Simulation summary

indium diffusion in bulk face-centered cubic copper by PBEsol (remark: the same calculation in r2SCAN missed its lab check) -> energy of In in the substitutional position above its ground-state configuration there 0.00 eV, energy of the In–vacancy complex on Cu sites above the most stable In configuration there 0.96 eV